Calculated properties

- CSi7 in No. 156: PET-MAD-S 1.6 (machine-learned potential) lowest zone-centre optic mode frequency (negative when imaginary) 98.95 1/cm
- InGaSe2 in R3m: rev-vdW-DF2 (remark: doubtful: the gap is so narrow that the bands may be inverted) hole effective mass mh* harmonically averaged over directions 0.088 m₀
- HfW2CrN2 in P4mm: DFT (LDA) lattice constant a 3.026 Å, length of lattice vector c 7.505 Å, D_calc 15.13 g/cm³, average distance from each atom to its closest neighbor 2.094 Å
- Sc2GaAlS6 in R3: PET-OMAD-S+D3(BJ) (machine-learned potential) cell volume per atom 18.6 Å³ per atom
- Sn4C3Ge in No. 215: DFT-PBE cell volume per atom 19.3 Å³ per atom
- MnCoPt3Ni3 in No. 115, -0.75% biaxial strain parallel to (001): DFT (LDA) average DOS within approximately ±0.2 eV of the Fermi level 1.424 states/eV per atom, maximum local spin moment 2.791 μ_B, total energy per atom referenced to zero strain 1.405 meV atom⁻¹, direction-averaged in-plane stress σip (positive for tension) -2.528 GPa, spin polarisation in the vicinity of the Fermi level 40.87 %
- PtNiSi in F-43m: DFT-PBEsol lattice constant a 5.478 Å, D_calc 11.39 g/cm³, average distance from each atom to its closest neighbor 2.372 Å, shortest Si–X distance (X in the first shell) 2.372 Å, longest Si–neighbour distance in the first coordination sphere 2.372 Å
- HfSSe in No. 8: hybrid DFT (HSE06) calculated bandgap energy 1.48 eV